Computed values

Task: estimate the r2SCAN+U result for Cu3HgMnSbO6 [P1, No. 1].
Answer: magnetic moment per atom 0.00 μ_B/atom

Q: What does r2SCAN+rVV10 give for In2Hf2(Se2)(P2Se6)Se4 [P-1, No. 2]?
A: The energy above the convex hull of competing phases is 45 meV/atom and the E_coh is 3.95 eV/atom.

Task: estimate the r2SCAN+rVV10 result for CoNb8Si2Te8 [Pccm, No. 49].
Answer: theoretical density 6.65 g/cm3, E_coh 5.31 eV/atom and density of states at the Fermi level 0.18 per eV per atom

Q: What does DFT-r2SCAN give for SrW5Si3 [I4/mmm]?
A: The magnetic moment per atom is 0.00 μ_B/atom.

Q: What does r2SCAN+rVV10 give for SmTaON2 perovskite?
A: The volume per atom is 12.6 Å³ per atom.

Q: What does DFT-r2SCAN give for Co3B2 [P63/mmc]?
A: The enthalpy of formation is -0.02 eV/atom.

Task: estimate the spin-polarised G₀W₀@HSE06 (with PBEsol+U's spin-orbit coupling added) result for La2CuFeO6 [R-3, No. 148] (start: HSE06).
Answer: QP band gap E_g (G0W0/HSE06, with SOC) 1.86 eV, conduction band edge spin splitting (HSE06+G0W0 with SOC) 1.70 eV and energy of the lowest unoccupied d state above the CBM (G0W0 on HSE06, with SOC) 0.00 eV

Task: estimate the DFT-r2SCAN result for Nb4Si [P4bm].
Answer: theoretical density 7.74 g/cm3, energy above the convex hull of competing phases 83 meV/atom, E_coh 6.39 eV/atom and density of states at the Fermi level 0.85 per eV per atom
In the lab, Nb4Si (hexagonal) shows a density of 8.01 g/cm³ (theoretical density).